Compound	Symmetry	System	Functional	Density of electronic states g(E) within roughly 0.4 eV on either side of the Fermi level [states/eV per atom]
Sc3Ru2IrAl3	P-62m, hexagonal	neutral Ru vacancy defect, cell size N_atoms = 27	PBEsol	0.656